Calculated properties

According to TM, Sc4Ti2MgZnN2 (space group I4/mmm, No. 139) has a formation energy of -0.86 eV/atom. At the r2SCAN level, Li4SrN2 (space group I4_1/amd, No. 141) shows a formation energy of -0.57 eV/atom. At the RPA@r2SCAN level, ScV2B6 (space group P6/mmm, No. 191) shows a formation energy of -0.78 eV/atom. At the MACE-MPA-0 (machine-learned potential) level, AlMoSiN (space group P6_3mc, No. 186) shows a formation energy of -0.08 eV/atom. According to HSE06, In4N2PSb (space group Cm) has a formation energy of 0.23 eV/atom. According to rVV10, YAgS2 (space group C2, No. 5) (remark: doubtful: it includes the strain energy of another functional's geometry) has a formation energy of -1.45 eV/atom. According to HSE06, TiNbV4 (space group F-43m) has a formation energy of 0.02 eV/atom. At the TM level, SrCuCl4 (space group I4/mcm, No. 140) (remark: not the ground state) shows a formation energy of -1.59 eV/atom. According to HSE06, CaFe2O4-type SrSc2O4 has a formation energy of -3.51 eV/atom. According to LDA, YGaO2Se (space group P4mm) has a formation energy of -2.50 eV/atom. According to r2SCAN, SrAu2MgGe (space group Imm2, No. 44) has a formation energy of -0.61 eV/atom. At the MS1 level, K2NaNbSe4 (space group I-42m, No. 121) shows a formation energy of -1.13 eV/atom. At the r2SCAN level, Be2Zn4Se2TeS3 (space group Cm, No. 8) shows a formation energy of -0.85 eV/atom. At the TM level, MoTiAl2 (space group P4/mmm, No. 123) shows a formation energy of -0.32 eV/atom. According to r2SCAN+rVV10, SnSTe (space group P-6m2, No. 187) has a formation energy of -0.06 eV/atom. At the optB88-vdW level, Li2Ga2S3Se (space group R3m) (remark: doubtful: it includes the strain energy of another functional's geometry) shows a formation energy of -0.63 eV/atom. At the r2SCAN level, HfMo2SiC4 (space group P3m1, No. 156) shows a formation energy of 0.09 eV/atom. At the BEEF-vdW level, La2Y2O (space group P4/mmm, No. 123) shows a formation energy of -1.17 eV/atom. At the r2SCAN level, HgTl2PbBr4 (space group C2/m) shows a formation energy of -0.97 eV/atom. According to PET-MAD-S 1.6 (machine-learned potential), Sc3Hf2ZrIr6 (space group C2/m, No. 12) has a formation energy of -1.06 eV/atom. At the LDA level, SrNiAu2 (space group R3m, No. 160) (remark: doubtful: it includes the strain energy of another functional's geometry) shows a formation energy of -0.32 eV/atom. At the PBEsol level, NbNiGe (space group P6_3mc, No. 186) shows a formation energy of -0.48 eV/atom. According to MS2, TiTa2C3 (space group Immm, No. 71) (remark: doubtful: it includes the strain energy of another functional's geometry) has a formation energy of -0.75 eV/atom. At the PBEsol level, Cu3TaS4 (space group P-43m, No. 215) shows a formation energy of -0.53 eV/atom. At the PBEsol level, CuScSi2O6 (space group R32, No. 155) shows a formation energy of -2.39 eV/atom. According to LAK, Ni2AuGa (space group Fm-3m) has a formation energy of -0.05 eV/atom. At the PBEsol level, AgHg2InSeS3 (space group Cm, No. 8) shows a formation energy of -0.29 eV/atom. According to MACE-MPA-0 (machine-learned potential), SnGe3 (space group R-3m) has a formation energy of 0.04 eV/atom. According to BEEF-vdW, La2Ag2Al (space group Immm, No. 71) has a formation energy of -0.30 eV/atom. According to HSE06, Ti2TaSb (space group P4/mmm, No. 123) (remark: doubtful: it includes the strain energy of another functional's geometry) has a formation energy of -0.39 eV/atom. At the PBEsol level, Ge2AlGa3O8 (space group P1, No. 1) shows a formation energy of -1.85 eV/atom. At the r2SCAN+SOC level, TiNbSi4 (space group F222, No. 22) shows a formation energy of -0.53 eV/atom.